First-principles data

Calculations on orthorhombic intermetallic V2WCr2 (Cmcm) with r²SCAN yield a Bader volume averaged over V sites of 11.1 Å³, a Bader volume averaged over W sites of 18.3 Å³ and a Bader volume averaged over Cr sites of 12.6 Å³. Calculations on orthorhombic intermetallic Ba6AgAu5 (Immm) with r²SCAN yield a Bader volume averaged over Ba sites of 27.8 Å³, a Bader volume averaged over Ag sites of 34.6 Å³ and a Bader volume averaged over Au sites of 36.7 Å³. Calculations on tetragonal lanthanum iridium gold germanide La2Ir3AuGe4 (P-4m2) with r²SCAN yield a Bader volume averaged over La sites of 20.7 Å³, a Bader volume averaged over Ir sites of 22.8 Å³, a Bader volume averaged over Au sites of 21.5 Å³ and a Bader volume averaged over Ge sites of 15.4 Å³. Calculations on monoclinic FeOF (iron(III) oxyfluoride) (P2_1/c) with r2SCAN+U yield a Bader volume averaged over Fe sites of 7.8 Å³, a Bader volume averaged over O sites of 13.1 Å³ and a Bader volume averaged over F sites of 12.6 Å³. Calculations on ZrRh5In2 (I4/mmm) with r²SCAN yield a Bader volume averaged over Zr sites of 12.2 Å³, a Bader volume averaged over Rh sites of 17.1 Å³ and a Bader volume averaged over In sites of 14.6 Å³. With r²SCAN, we obtain for orthorhombic intermetallic Sc5ZrIn2 (Pbam) a Bader volume averaged over Sc sites of 15.8 Å³, a Bader volume averaged over Zr sites of 29.2 Å³ and a Bader volume averaged over In sites of 38.0 Å³. Calculations on tetragonal intermetallic BaMg2CoGa (P4/mmm) with r²SCAN yield a Bader volume averaged over Ba sites of 29.9 Å³, a Bader volume averaged over Mg sites of 11.1 Å³, a Bader volume averaged over Co sites of 38.6 Å³ and a Bader volume averaged over Ga sites of 28.0 Å³. Calculations on tetragonal DyBi2O4I (P4/mmm) with r²SCAN yield a Bader volume averaged over Dy sites of 13.1 Å³, a Bader volume averaged over Bi sites of 20.4 Å³, a Bader volume averaged over O sites of 13.4 Å³ and a Bader volume averaged over I sites of 40.1 Å³.